Calculated properties

Re at the Si position (Re$_{Si}$) in low quartz (SiO$_2$) was studied in r2SCAN meta-GGA, where its distance from the Re atom to its nearest neighbour, O (charge -1) equals 1.93 Å, its displacement of the Re atom from the lattice site (charge -1) equals 0.19 Å, its distance from the Re atom to its nearest neighbour, O (charge -2) equals 1.85 Å and its displacement of the Re atom from the lattice site (charge -2) equals 0.71 Å.
Within r2SCAN meta-GGA, Re at the Zn position (Re$_{Zn}$) in ZnO is found to have a distance from the Re atom to its nearest neighbour, O (charge +4) of 1.78 Å, a displacement of the Re atom from the lattice site (charge +4) of 0.27 Å, a distance from the Re atom to its nearest neighbour, O (charge +3) of 1.87 Å and a displacement of the Re atom from the lattice site (charge +3) of 0.29 Å.
Within r2SCAN meta-GGA, Re at the In position (Re$_{In}$) in rhombohedral ZnInGaO$_4$ (R3m, no. 160) is found to have a distance from the Re atom to its nearest neighbour, O (charge +1) of 2.07 Å and a displacement of the Re atom from the lattice site (charge +1) of 0.00 Å.
Within HSE06 hybrid DFT, Re at the La position (Re$_{La}$) in A-La$_2$O$_3$ is found to have a distance from the Re atom to its nearest neighbour, O (charge +4) of 1.86 Å, a displacement of the Re atom from the lattice site (charge +4) of 0.24 Å, a distance from the Re atom to its nearest neighbour, O (charge +3) of 1.73 Å, a displacement of the Re atom from the lattice site (charge +3) of 0.43 Å, a distance from the Re atom to its nearest neighbour, O (charge +2) of 1.85 Å and a displacement of the Re atom from the lattice site (charge +2) of 0.44 Å.
Re at the Si position (Re$_{Si}$) in sinoite (Si$_2$ON$_2$) was studied in DD-RSH-CAM, where its distance from the Re atom to its nearest neighbour, O (charge 0) equals 1.81 Å, its displacement of the Re atom from the lattice site (charge 0) equals 0.25 Å, its distance from the Re atom to its nearest neighbour, O (charge -1) equals 1.85 Å, its displacement of the Re atom from the lattice site (charge -1) equals 0.28 Å, its distance from the Re atom to its nearest neighbour, O (charge -2) equals 1.68 Å and its displacement of the Re atom from the lattice site (charge -2) equals 0.77 Å.
Re at the Mg position (Re$_{Mg}$) in MgAl$_2$O$_4$ spinel was studied in HSE06 hybrid DFT (remark: this charge state isn't settled), where its distance from the Re atom to its nearest neighbour, O (charge +2) equals 1.89 Å, its displacement of the Re atom from the lattice site (charge +2) equals 0.02 Å, its distance from the Re atom to its nearest neighbour, O (charge +1) equals 1.98 Å, its displacement of the Re atom from the lattice site (charge +1) equals 0.01 Å, its distance from the Re atom to its nearest neighbour, O (charge 0) equals 2.07 Å and its displacement of the Re atom from the lattice site (charge 0) equals 0.01 Å.